{"formula": "V_Si near the polar-face nitrided SiO₂–4H-SiC interface", "case": "3.2 Å into the 4H-SiC from interface 1, the Si face, (0001), of 4H-SiC against nitrided SiO2", "xc": "HSE06", "remark": "one site in one model; this method missed its lab check", "E_t − E_v (-2/-3), 4H-SiC [eV]": 2.77}
{"formula": "the aqueous cleavage of the Si-O bond of Si(CH3)(OH)2-OSi(OH)3 (a cluster model of a low-k organosilicate) by HO2⁻ (keeping its O-O bond)", "case": "3 further explicit waters, etchant at 1 mol/L, associative path", "xc": "r2SCAN-D4/SMD//B3LYP-D4", "remark": "this method missed its lab check", "G(reactant complex) − G(separated reactants) at 25 °C [kJ mol⁻¹]": -29.1, "ΔG_TS1 relative to the sum of the isolated reactants (Si–O bond making, T = 25 °C) [kJ mol⁻¹]": 13.7, "G_rel of the intermediate (adduct, 25 °C, separated reactants as reference) [kJ mol⁻¹]": 7.2, "free energy of the second transition state (Si–O bond breaking and hydrogen transfer) with respect to the isolated reactants at 25 °C [kJ mol⁻¹]": 41.7, "free energy of the product complex with respect to the isolated reactants at 25 °C [kJ mol⁻¹]": -2.7}
{"formula": "the reaction Ni(tmeda)* → Ni* + tmeda* on Ni/Si-terminated NiSi(010) (axes b < a < c)", "case": "tmeda: tetramethylethylenediamine", "xc": "harmonic transition-state theory on r2SCAN+rVV10//rev-vdW-DF2", "remark": "the same calculation in rev-vdW-DF2 missed its lab check on barriers", "lg(k_fwd/s⁻¹) at 200 °C": 5.6, "lg(k_fwd/s⁻¹) at 300 °C": 6.9, "lg(k_fwd/s⁻¹) at 400 °C": 7.9, "log10 of the backward rate constant in site⁻¹ s⁻¹ at 300 °C and unit coverages": 9.7}
{"formula": "amorphous InGaZnO₄ with a surface OH density of 6.9 nm⁻²", "case": "O atom (in C2H7OSn; bonded to H and Sn; accepting an H bond from O, donating an H bond to O) of the adsorbed product of the step O-SnMe3* + H2O → O-SnMe2(OH)* + CH4 (earlier: SnMe4 binds at O-H and loses Me as CH4), coverage 0.86 per nm²", "xc": "r2SCAN on r2SCAN+rVV10 geometries", "remark": "one small patch, and a learned potential made the glass; the surface is metastable, as it has a lower form; the product may have lower forms", "ground-state q_Bader(O) [e]": -1.33, "Bader charge of O with the core hole (hole charge included) [e]": -0.82, "Bader electron gain ΔN of the adsorbate in response to core ionization (overestimates the transferred charge)": 0.18}